First-principles data

B1 magnesium oxide, point defect Al_{Mg}, charge +1 / r2SCAN + T-matrix (remark: not checked against measurements; the defect's scattering is probably a little low; a charged defect's resonance can depend on the cell's size) / lowest resonant phonon-scattering frequency (sharp or broad, from the scattering phase shifts): 10 THz
Ge(100)-(2×1), with one H on each dimer atom, etch step (*Ge)2(*GeH)Ge• + CH3Cl(g) → (*Ge)2(*GeH)GeCl + CH3(g) (the dangling bond taking Cl from CH3Cl), 1.28 nm² cell / HSE06-D3(BJ)//r2SCAN+rVV10 with a CCSD(T) cluster correction (remark: not checked against measurements) / adsorption energy before reaction (negative if bound): -0.27 eV / reaction energy (from the separated reactants to the separated products): -0.08 eV / reaction energy (from the separated reactants to the adsorbed products, before desorption): -0.13 eV / desorption energy of the gaseous product: 0.05 eV
the reaction CH3CH2I* → CH2CH2I* + H* on Ru(0001) precovered with 9.8 CO per nm², 1.02 nm² cell / RPBE//rev-vdW-DF2 (remark: only an estimate, as no saddle converged; the clean surface's value is doubtful; further bonds break past the saddle) / energy of the transition state less that on the clean surface, both relative to the gas: 2.35 eV
non-crystalline In–Ga–Zn oxide with [In]:[Ga]:[Zn] = 10:1:1, In atom (bonded to 5 O; 2.75 Å from the defect) at an O vacancy holding one H (charge +1; as H on metal; the missing O was bonded to 3 In and 1 Ga; nearest metals Ga at 1.8 Å, In at 2.2 Å, In at 2.5 Å, In at 2.8 Å and In at 3.6 Å) / r²SCAN (remark: not checked against measurements; a learned potential made the glass; the structure isn't a minimum in HSE06; without the cell's charged background, about 0.2 eV higher per unit of positive charge; with the core hole its sign may differ) / initial-state In 1s binding-energy shift (relative to its element's mean in the defect-free film): 0.55 eV / initial-state In 1s binding-energy shift (relative to the same atom without the defect): -0.27 eV
aqueous [Ga(C2O4)3]³⁻, octahedral, singlet, ligand bound by 6 carboxyl O; ligand, in any protonation state: oxalate / ωB97M-V/SMD//B3LYP-D4 with no outer waters / HOMO energy: -9.869 eV / LUMO energy (may be a diffuse state): 0.958 eV / continuum solvation energy: -1396.9 kJ/mol / dipole moment (about the center of mass): 0.02 D
the product complex of the gas-phase protolysis Hf(N(CH3)2)4 + HCOOH → Hf(N(CH3)2)3(HCOO) + HN(CH3)2, singlet / ωB97X-D3(BJ) / entropy at 298 K and 1 bar relative to the separated reactants: -189.1 J/(mol K) / total Hirshfeld charge on the first reactant's atoms: 0.14 e
bixbyite indium oxide, Mo_{In}–Fᵢ, charge 0, spin 1, on the In site with 6 O at a mean 2.19 Å, about C1 symmetry, nucleus: In with 6 O at 2.13 to 2.23 Å, 3.4 Å from the atom with the most spin / HSE06 (remark: the isotropic part lacks core polarization) / principal ¹¹⁵In hyperfine value (smallest in size): 90.7 MHz / principal ¹¹⁵In hyperfine value (middle in size): 90.7 MHz / principal ¹¹⁵In hyperfine value (largest in size): 95.9 MHz
amorphous oxide of In and Ga in the atomic ratio 1:2, O atom (neighbours Ga at 1.86 Å (which has 5 O), Ga at 1.93 Å (5 O), In at 2.44 Å (6 O); 2.87 Å from the defect) at an O vacancy (charge +2; the missing O was bonded to 1 In and 2 Ga; nearest metals Ga at 2.1 Å, Ga at 2.4 Å, Ga at 2.8 Å, In at 3.2 Å and Ga at 3.4 Å), 1 eV broadening, energy scale calibrated to ZnO's measured peak / r2SCAN with half a core hole (remark: such values missed their lab check; a learned potential made the glass; includes a lasting rearrangement of the glass) / onset of the O K-edge absorption (where the cross-section reaches 0.25 Mb): 531.28 eV / centroid of the O K-edge absorption (over 528 to 548 eV): 538.56 eV / peak energy of the O K-edge absorption (1st of 4 peaks): 532.9 eV / peak energy of the O K-edge absorption (2nd of 4 peaks): 536.0 eV / peak energy of the O K-edge absorption (3rd of 4 peaks): 538.0 eV / peak energy of the O K-edge absorption (4th of 4 peaks): 546.6 eV
H₂O on the (110) surface of molybdenum precovered with 1.8 CH₂CHCHCH₂ species per nm², 1.12 nm² cell / RPBE//rev-vdW-DF2 (remark: the same calculation in rev-vdW-DF2 missed its lab check on clean surfaces; the layer has a lower arrangement that the search missed) / adsorption energy (negative if bound): -0.16 eV / change in adsorption energy from the clean surface (positive if weaker): 0.13 eV
the reaction AlH3(N(CH3)3)* → AlH3* + N(CH3)3* on Al-terminated Al3Ta(110) precovered with 17.9 Ta per nm², 1.4 nm² cell / r2SCAN+rVV10//rev-vdW-DF2 (remark: the same calculation in rev-vdW-DF2 missed its lab check on clean surfaces' barriers; further bonds break past the saddle) / energy of the transition state relative to the gas-phase reactant: -3.80 eV / energy of the transition state less that on the clean surface, both relative to the gas: -2.67 eV
Ga3AlP4 in P-43m, Ce on Al's site, an ordered alloy / HSE06 (remark: not checked against measurements) / only stable charge: 0.00 e
gaseous Mo(MeCp), name: (methylcyclopentadienyl)molybdenum / ωB97M-V//ωB97X-D3(BJ) / adiabatic electron affinity: 0.94 eV
titanium silicon carbide (Ti₃SiC₂) in P6₃/mmc, point defect Pd_{Ti}, the lowest of the inequivalent sites / RPBE on r2SCAN geometries (remark: not checked against measurements) / solution energy (against bulk Pd and bulk Ti): 2.85 eV
aqueous-phase scission of the tantalum–oxygen bond in TaO(OH)₂-OTaO(OH)₂ (a molecular model for Ta₂O₅) by HCl, 3 further explicit waters, etchant at 1 mol/L, its parts already together, a path on which the metal first binds the new group / r2SCAN-D4/SMD//B3LYP-D4 (remark: this method missed its lab check; the change with temperature is unreliable; rough, as its top isn't a saddle; the metal has fewer neighbors than in many solids, so may react far more easily than its film; the metal may hold too few waters; ωB97M-V's barriers on metals are below measured ones; forms with a further bridge, which can be much lower, were left out) / log10 of the Eyring rate per bond in s⁻¹ (80 °C, 1 mol/L of preassociated etchant): 3.5
Pt(111) slab with a p(2×2) array of O adatoms in threefold fcc positions (¼ monolayer), C atom (in C3H9Si; bonded to 3 H and Si; one of 3 alike) of reacted SiMe3Cl (split into C3H9Si (on O) and Cl (on Pt)), coverage 0.94 per nm² / PBEsol ΔSCF on r2SCAN+rVV10 geometries (remark: not checked against measurements; other products may be lower) / core-level C 1s binding-energy shift (relative to C bonded to 3 H and Si in gaseous SiMe3Cl, after adding the adsorbate-free surface's work function): -1.11 eV
hydroxyl-covered hexagonal La₂O₃(0001) bearing 10.0 OH groups per square nanometer, surface O atom (bonded to O and 5 La; 3.4 Å below the adsorbate-free surface's top heavy atom) beside reacted Cl2 (split into 2 × Cl (on La)), coverage 0.83 per nm² / r2SCAN on r2SCAN+rVV10 geometries (remark: one of several forms of this termination; the surface is metastable, as it has a lower form; other products may be lower; a little less sure, as it converged slowly) / Bader charge of O (with the core hole, counting its charge): -0.45 e